{"formula": "CaNiOS", "sg": "Cmc21", "xc": "MACE-MPA-0 (machine-learned potential)", "G_H [GPa]": 36.18, "Hill-averaged Young's modulus [GPa]": 90.90, "largest normal-mode wavenumber at the simulation cell's Brillouin-zone center [cm⁻¹]": 405.1, "polycrystalline Poisson's ratio ν (Hill average)": 0.256, "aggregate compressional wave velocity V_P [km/s]": 5.601, "transverse elastic wave velocity in the polycrystal [km/s]": 3.207}
{"formula": "Pb2H2O2ClBr", "sg": "#156", "xc": "SevenNet-0 (machine-learned potential)", "G_H [GPa]": 11.04, "Hill-averaged Young's modulus [GPa]": 29.92, "C11 [GPa]": 54.17, "C12 [GPa]": 28.49, "C13 [GPa]": 24.04, "C33 [GPa]": 47.96}
{"formula": "BaPbGe2O6", "sg": "Fm-3m", "xc": "MACE-MPA-0 (machine-learned potential)", "G_H [GPa]": 90.47, "Hill-averaged Young's modulus [GPa]": 228.2, "C11 [GPa]": 225.9, "C12 [GPa]": 125.5, "C44 [GPa]": 134.1, "polycrystalline Poisson's ratio ν (Hill average)": 0.261}
{"formula": "Ti6Ga2C", "sg": "#189", "xc": "MACE-MPA-0 (machine-learned potential)", "G_H [GPa]": 60.37, "Hill-averaged Young's modulus [GPa]": 155.7, "C11 [GPa]": 189.8, "C12 [GPa]": 73.66, "C13 [GPa]": 97.15, "C33 [GPa]": 195.9}
{"formula": "Ti3NbMoGe3", "sg": "#99", "xc": "SevenNet-l3i5 (machine-learned potential)", "remark": "doubtful: it relaxed to a cell whose proportions differ from the given one's by over 8%", "G_H [GPa]": 26.45, "Hill-averaged Young's modulus [GPa]": 73.24, "C11 [GPa]": 115.8, "C12 [GPa]": 90.92, "C13 [GPa]": 102.6, "C33 [GPa]": 148.0}
{"formula": "MnGa2O4", "sg": "#82", "xc": "PBEsol", "G_H [GPa]": 27.64, "Hill-averaged Young's modulus [GPa]": 75.19, "C11 [GPa]": 108.4, "C12 [GPa]": 83.46, "C13 [GPa]": 79.04, "C33 [GPa]": 106.4}
{"formula": "Ca2AsCl", "sg": "#123", "xc": "vdW-DF2", "G_H [GPa]": 28.63, "Hill-averaged Young's modulus [GPa]": 69.56, "C11 [GPa]": 71.89, "C12 [GPa]": 25.63, "C13 [GPa]": 13.17}
{"formula": "Ca3SnTe4", "sg": "#121", "xc": "PBEsol", "G_H [GPa]": 1.41, "Hill-averaged Young's modulus [GPa]": 4.15, "C11 [GPa]": 28.29, "C12 [GPa]": 25.51, "C13 [GPa]": 25.62}
{"formula": "ZrRhAuZn", "sg": "#119", "xc": "MACE-MPA-0 (machine-learned potential)", "G_H [GPa]": 44.27, "Hill-averaged Young's modulus [GPa]": 121.6, "C11 [GPa]": 182.6, "C12 [GPa]": 147.1, "C13 [GPa]": 141.6, "C33 [GPa]": 215.2}
{"formula": "rock-salt SnSe", "sg": "Fm-3m", "xc": "PBEsol", "G_H [GPa]": 31.77, "Hill-averaged Young's modulus [GPa]": 79.96, "C11 [GPa]": 145.0, "C12 [GPa]": 10.27, "C44 [GPa]": 18.19, "largest normal-mode wavenumber at the simulation cell's Brillouin-zone center [cm⁻¹]": 84.24, "experiment": "SnSe (α, Pnma): shear modulus 16 GPa, Young's modulus 39 GPa"}
{"formula": "Zr2NiAl8", "sg": "P4/mmm", "xc": "MACE-MPA-0 (machine-learned potential)", "G_H [GPa]": 75.24, "Hill-averaged Young's modulus [GPa]": 185.5, "C11 [GPa]": 205.1, "C12 [GPa]": 63.28, "C13 [GPa]": 74.55, "C33 [GPa]": 205.9}
{"formula": "Mg2VO3", "sg": "Immm", "xc": "PET-OMat-S (machine-learned potential)", "G_H [GPa]": 108.0, "Hill-averaged Young's modulus [GPa]": 261.7, "polycrystalline Poisson's ratio ν (Hill average)": 0.212, "aggregate compressional wave velocity V_P [km/s]": 8.543, "transverse elastic wave velocity in the polycrystal [km/s]": 5.164, "Debye temperature from elastic wave velocities [K]": 786.6}
{"formula": "Ti2InZn", "sg": "#123", "xc": "PET-OMat-S (machine-learned potential)", "G_H [GPa]": 50.42, "Hill-averaged Young's modulus [GPa]": 129.2, "C11 [GPa]": 150.5, "C12 [GPa]": 68.74, "C13 [GPa]": 77.84, "C33 [GPa]": 135.5}
{"formula": "BaTiWO6", "sg": "#149", "xc": "CHGNet 0.3.0+D3(BJ) (machine-learned potential)", "G_H [GPa]": 23.70, "Hill-averaged Young's modulus [GPa]": 64.33, "C11 [GPa]": 155.1, "C12 [GPa]": 90.56, "C13 [GPa]": 52.42, "C33 [GPa]": 67.33}
{"formula": "Sc5Ga3N8", "sg": "#47", "xc": "PET-OMAD-S (machine-learned potential)", "G_H [GPa]": 140.0, "Hill-averaged Young's modulus [GPa]": 341.6, "polycrystalline Poisson's ratio ν (Hill average)": 0.220, "aggregate compressional wave velocity V_P [km/s]": 8.540, "transverse elastic wave velocity in the polycrystal [km/s]": 5.117, "Debye temperature from elastic wave velocities [K]": 767.4}
{"formula": "Ti4InC2P", "sg": "P-6m2", "xc": "PET-OMat-S (machine-learned potential)", "G_H [GPa]": 94.53, "Hill-averaged Young's modulus [GPa]": 231.3, "C11 [GPa]": 258.8, "C12 [GPa]": 74.02, "C13 [GPa]": 81.67, "C33 [GPa]": 264.2}
{"formula": "Ti2TaCu3", "sg": "#47", "xc": "MACE-MPA-0 (machine-learned potential)", "G_H [GPa]": 43.24, "Hill-averaged Young's modulus [GPa]": 116.8, "polycrystalline Poisson's ratio ν (Hill average)": 0.351, "aggregate compressional wave velocity V_P [km/s]": 4.609, "transverse elastic wave velocity in the polycrystal [km/s]": 2.210, "Debye temperature from elastic wave velocities [K]": 302.6}
{"formula": "MgAgP", "sg": "P4/nmm", "xc": "PBEsol", "G_H [GPa]": 36.15, "Hill-averaged Young's modulus [GPa]": 95.37, "C11 [GPa]": 138.4, "C12 [GPa]": 45.14, "C13 [GPa]": 71.65, "C33 [GPa]": 141.6}
{"formula": "B4NP2As", "sg": "#160", "xc": "PET-OMat-S (machine-learned potential)", "G_H [GPa]": 57.75, "Hill-averaged Young's modulus [GPa]": 154.6, "C11 [GPa]": 222.8, "C12 [GPa]": 176.7, "C13 [GPa]": 57.11, "C33 [GPa]": 417.0}
{"formula": "ScNb2Mo", "sg": "#71", "xc": "PET-MAD-S 1.6 (machine-learned potential)", "G_H [GPa]": 53.54, "Hill-averaged Young's modulus [GPa]": 140.8, "polycrystalline Poisson's ratio ν (Hill average)": 0.315, "aggregate compressional wave velocity V_P [km/s]": 5.205, "transverse elastic wave velocity in the polycrystal [km/s]": 2.705, "Debye temperature from elastic wave velocities [K]": 340.6}
{"formula": "TiAu2Cu", "sg": "P4mm", "xc": "SevenNet-l3i5 (machine-learned potential)", "G_H [GPa]": 17.45, "Hill-averaged Young's modulus [GPa]": 50.12, "C11 [GPa]": 138.3, "C12 [GPa]": 131.6, "C13 [GPa]": 123.4, "C33 [GPa]": 144.0}
{"formula": "K2NaIrH6", "sg": "#225", "xc": "LDA", "G_H [GPa]": 23.51, "Hill-averaged Young's modulus [GPa]": 58.17, "C11 [GPa]": 61.48, "C12 [GPa]": 24.60, "C44 [GPa]": 27.66, "polycrystalline Poisson's ratio ν (Hill average)": 0.237}
{"formula": "LaZrTaO6", "sg": "#163", "xc": "PBEsol", "G_H [GPa]": 55.76, "Hill-averaged Young's modulus [GPa]": 147.7, "C11 [GPa]": 274.3, "C12 [GPa]": 141.3, "C13 [GPa]": 94.97}
{"formula": "AuAgIn2", "sg": "#6", "xc": "SevenNet-0 (machine-learned potential)", "G_H [GPa]": 7.61, "Hill-averaged Young's modulus [GPa]": 21.79, "polycrystalline Poisson's ratio ν (Hill average)": 0.432, "aggregate compressional wave velocity V_P [km/s]": 2.523, "transverse elastic wave velocity in the polycrystal [km/s]": 0.875, "Debye temperature from elastic wave velocities [K]": 105.2}
{"formula": "NaCuSe", "sg": "#194", "xc": "PBEsol", "G_H [GPa]": 22.86, "Hill-averaged Young's modulus [GPa]": 58.39, "C11 [GPa]": 129.3, "C12 [GPa]": 61.56, "C13 [GPa]": 16.66, "C33 [GPa]": 37.57}
{"formula": "VTa2NbC4", "sg": "#65", "xc": "PET-MAD-S 1.6 (machine-learned potential)", "G_H [GPa]": 154.1, "Hill-averaged Young's modulus [GPa]": 382.5, "polycrystalline Poisson's ratio ν (Hill average)": 0.241, "aggregate compressional wave velocity V_P [km/s]": 6.467, "transverse elastic wave velocity in the polycrystal [km/s]": 3.778, "Debye temperature from elastic wave velocities [K]": 567.0}
{"formula": "ZnHfN2", "sg": "#122", "xc": "PET-OMat-S (machine-learned potential)", "G_H [GPa]": 46.56, "Hill-averaged Young's modulus [GPa]": 125.5, "relative energy E_rel (reference: P3m1 structure) [meV atom⁻¹]": 78.34, "polycrystalline Poisson's ratio ν (Hill average)": 0.347, "aggregate compressional wave velocity V_P [km/s]": 4.926, "transverse elastic wave velocity in the polycrystal [km/s]": 2.382}
{"formula": "Ca2GeO4", "sg": "#70", "xc": "PET-OMat-S (machine-learned potential)", "G_H [GPa]": 43.75, "Hill-averaged Young's modulus [GPa]": 113.0, "polycrystalline Poisson's ratio ν (Hill average)": 0.291, "aggregate compressional wave velocity V_P [km/s]": 6.458, "transverse elastic wave velocity in the polycrystal [km/s]": 3.503, "Debye temperature from elastic wave velocities [K]": 478.0}
{"formula": "CuNb2O6", "sg": "P-1", "xc": "PBEsol", "remark": "not the ground state", "G_H [GPa]": 50.02, "Hill-averaged Young's modulus [GPa]": 129.6, "largest normal-mode wavenumber at the simulation cell's Brillouin-zone center [cm⁻¹]": 845.3, "maximum spin magnetic moment on a single atom [μB]": 0.606, "polycrystalline Poisson's ratio ν (Hill average)": 0.296, "aggregate compressional wave velocity V_P [km/s]": 5.782}
{"formula": "CsAgSiF6", "sg": "#149", "xc": "PBEsol", "G_H [GPa]": 7.00, "Hill-averaged Young's modulus [GPa]": 19.20, "C11 [GPa]": 47.34, "C12 [GPa]": 37.50, "C13 [GPa]": 13.95}
{"formula": "Sc2Rh3In2", "sg": "#166", "xc": "MACE-MPA-0 (machine-learned potential)", "G_H [GPa]": 47.09, "Hill-averaged Young's modulus [GPa]": 123.8, "C11 [GPa]": 180.9, "C12 [GPa]": 80.13, "C13 [GPa]": 75.29, "C33 [GPa]": 176.6}
{"formula": "Al4PAs2Sb", "sg": "#82", "xc": "PET-OMAD-S (machine-learned potential)", "G_H [GPa]": 35.64, "Hill-averaged Young's modulus [GPa]": 90.57, "C11 [GPa]": 98.28, "C12 [GPa]": 49.96, "C13 [GPa]": 49.66, "C33 [GPa]": 96.85}